Computed values

crystal; symmetry; measured; theory; bulk modulus [GPa]
GeSe8Sn3; C2; -; DFT (PBEsol); 14
InGaSb2; Cm; -; DFT (PBEsol); 46
MgZrCuAg; F-43m; -; EAM (force field); 99
aluminum orthoarsenate; Cmmm; AlAsO4 (trigonal, P3121): bulk modulus = 36 GPa; PET-OMAD-S (machine-learned potential); 217
BIn2NP2; Cm; -; MACE-MPA-0 (machine-learned potential); 70
GaAl3P3Sb; Cm; -; PET-OMat-S (machine-learned potential); 67
Ru2AlNi; Pmm2; -; DFT (PBEsol); 239
OSe5W2; I4/mmm; -; PET-OMAD-S (machine-learned potential); 98
AlIr2Zn; P4/mmm; -; HSE03; 237
Mg4S3Se2Zn; Cm; -; MACE-MPA-0 (machine-learned potential); 54
Nb3Zr4; I4/mmm; -; DFT (PBEsol); 121
BaF6MnZn; P312; -; MACE-MPA-0 (machine-learned potential); 55
magnesium silicon arsenide; Cm; -; PET-MAD-S 1.6 (machine-learned potential); 57
CsI2Li; Immm; -; DFT (PBEsol); 13
Al3AsP2; I-4m2; -; PET-OMat-S (machine-learned potential); 77
AuCl2CsIRb3; Pm; -; DFT (PBEsol); 13
Lu2PdAl6; P-3m1; -; PET-MAD-S 1.6 (machine-learned potential); 90
Be2Hg5Te7; R3m; -; DFT (PBEsol); 45
Ca3GaN; Pm-3m; -; SevenNet-l3i5 (machine-learned potential); 54
PtRuSc2; P4/mmm; -; r2SCAN meta-GGA; 155
BIn3P3Sb; Amm2; -; DFT (PBEsol); 70
MgCd3S2Se2; R3m; -; PET-OMAD-S (machine-learned potential); 54
Cu2Se3Si; Imm2; -; PET-OMat-S (machine-learned potential); 64
Gd3Rb2S6Tl; C2/m; -; DFT (PBEsol); 46
MgBiS2Br; C2/m; -; HSE06 hybrid DFT; 36
VNb2; Cmmm; -; DFT (PBEsol); 182
Al2C4Ti3W3; P-3m1; -; DFT (PBEsol); 207
Al2Bi3Ga; Imm2; -; optB88-vdW; 37
As3In7P2Sb2; R3m; -; PET-OMat-S (machine-learned potential); 45
CrAs2; P63/mmc; -; PET-OMat-S (machine-learned potential); 90
Ti2MoRu; Fm-3m; -; HSE06 hybrid DFT; 215
CSi9; I-4; -; GFN1-xTB (tight binding); 104